DFT results

Compound, System, Theory, Remark, Enthalpy at 298 K relative to the separated reactants [kJ/mol]
pre-reaction complex of the gas-phase ligand exchange HfH₃Cl + AlH₃ → HfH₄ + AlH₂Cl, spin singlet, PBE0-D3(BJ)//ωB97X-D3(BJ), not checked against measurements, -191.1
pre-reaction complex of the gas-phase ligand exchange RhH₂Cl + BH₃ → RhH₃ + BH₂Cl, spin singlet, ωB97M-V//ωB97X-D3(BJ), not checked against measurements, -166.7
the product complex of the gas-phase ligand exchange HfF4 + In(CH3)3 → Hf(CH3)F3 + In(CH3)2F, singlet, PW6B95-D3(BJ)//ωB97X-D3(BJ), not checked against measurements, -73.3
the reactant complex of the gas-phase reaction Ru(C2H5)Cp(CO)2 + C6H5OH → Ru(OC6H5)Cp(CO)2 + C2H6, "singlet; second reactant: a molecular model of a phenolic hydroxyl; surface modeled: an oxidised carbon mask, or a resist", PBE0-D3(BJ)//ωB97X-D3(BJ), not checked against measurements, -24.0
the reactant complex of the gas-phase ligand exchange Cu(dmap)2 + AlCl3 → Cu(dmap)Cl + Al(dmap)Cl2, doublet; dmap: 1-dimethylamino-2-propoxide, PW6B95-D3(BJ)//ωB97X-D3(BJ), not checked against measurements, -254.2
reactant complex of the gas-phase ligand exchange Ir(Me-amd)(CO)2 + SiH2Cl2 → IrCl(CO)2 + SiH2ClN(C(CH3)(NCH3))(CH3), "singlet; Me-amd: N,N'-dimethylacetamidinate", ωB97M-V//ωB97X-D3(BJ), not checked against measurements, -26.8
pre-reaction complex of the gas-phase ligand exchange SnH₃Cl + BH₃ → SnH₄ + BH₂Cl, spin singlet, r2SCAN-D4//ωB97X-D3(BJ), not checked against measurements, -76.6
intermediate of the gas-phase silylation Rh(hfac)(CO)2 + SiH2Cl2 → Rh(SiHCl2)(CO)2 + Hhfac, "singlet, whose only reacting bonds are the old Rh-O and the new Rh-Si; Hhfac: hexafluoroacetylacetone (enol), hfac: hexafluoroacetylacetonate", PW6B95-D3(BJ)//ωB97X-D3(BJ), not checked against measurements, 2.3
pre-reaction complex of the gas-phase ligand exchange ScCl₃ + GeH₄ → ScHCl₂ + GeH₃Cl, spin singlet, ωB97M-V//ωB97X-D3(BJ), not checked against measurements, -40.1
pre-abstraction complex for HfCl₄ + GeH₃ → HfCl₃ + GeH₃Cl (gas phase), multiplicity = 2, ωB97M-V//ωB97X-D3(BJ), not checked against measurements; strong spin-orbit coupling is left out, -15.6
reactant complex of the gas-phase protolysis Ru(acac)2(CO)2 + HCOOH → Ru(HCOO)(acac)(CO)2 + Hacac, "singlet; Hacac: acetylacetone (enol), acac: acetylacetonate", PW6B95-D3(BJ)//ωB97X-D3(BJ), not checked against measurements, -44.5
pre-reaction complex of the gas-phase protolysis InClI₂ + HI → InI₃ + HCl, spin singlet, PBE0-D3(BJ)//ωB97X-D3(BJ), not checked against measurements, -27.8
product complex of the gas-phase abstraction Si(CH3)3(N(CH3)2) + F → Si(CH2)(CH3)2(N(CH3)2) + HF, multiplicity = 2, ωB97M-V//ωB97X-D3(BJ), not checked against measurements, -187.7
reactant complex of the gas-phase ligand exchange Pt(acac)2 + AlI3 → Pt(acac)I + Al(acac)I2, singlet; acac: acetylacetonate, ωB97M-V//ωB97X-D3(BJ), not checked against measurements, -120.3
pre-reaction complex of the gas-phase oxidative addition RhCl(CO) + SiHCl₃ → RhH(SiCl₃)Cl(CO), triplet state, PBE0-D3(BJ)//ωB97X-D3(BJ), not checked against measurements, -38.3
pre-reaction complex of the gas-phase protolysis YCl₃ + H₂O₂ → Y(OOH)Cl₂ + HCl, spin singlet, r2SCAN-D4//ωB97X-D3(BJ), not checked against measurements, -113.8